First-principles data

Crystal; Symmetry; System; Theory; Site spin magnetisation (Voronoi-cell integration) [electrons]
c-silicon; -; C_i–C_i pair, charge -1, spin 1/2, about Cs symmetry, nucleus: Si with 4 Si at 2.32 to 2.36 Å, 3.43 Å from the atom with the most spin, mean of 2 alike; DD-PBE0 on HSE06 geometries; 0.036
4H-silicon carbide; P6_3mc; P_C–V_C pair, 4H polytype, charge +2, spin 1/2, on the quasi-cubic site of C and the quasi-cubic site of C, about C1 symmetry, nucleus: Si with 3 C at 1.84 to 1.88 Å, 3.23 Å from the atom with the most spin; DD-PBE0 on HSE06 geometries; 0.177